Calculated properties

At the r2SCAN+SOC level, the (110) surface of MgZrPtAg (F-43m) (7.0 Å film) shows a density of states within about 0.2 eV of the Fermi level of 0.658 states/eV per atom.
At the BEEF-vdW level, Nb4AlSnC2 (niobium aluminum tin carbide) (P-6m2, no. 187) shows a density of states within about 0.4 eV of the Fermi level of 0.476 states/eV per atom.
According to DFT-LDA, the (11-20) facet of Ag-Cu compound Ag2Cu5 (R-3m, no. 166) (5.3 Å film) has a work function of 4.72 eV.
According to hybrid DFT (HSE06), a bismuth substitutional on tin in La-Pt-Sn compound LaPt3Sn (P2, no. 3) (1 in 6) has a density of states within about 0.4 eV of the Fermi level of 0.344 states/eV per atom.
At the DFT (r2SCAN) level, an yttrium substitutional on indium in chalcopyrite CuInSe2 (I-42d, no. 122) (1 in 8) shows a substitution energy of -2.54 eV.
At the DFT (r2SCAN) level, the (100) surface of TiAgIn (C2/m) (14.3 Å film) shows a work function of 4.09 eV.
According to DFT (PBEsol), GaB2P2Sb (P3m1, no. 156) has a computed gap between filled and empty levels of 0.118 eV.
According to DFT (r2SCAN), a TiGeO4(100) slab (I-4m2, no. 119) (5.6 Å film) has an electron affinity of 4.35 eV.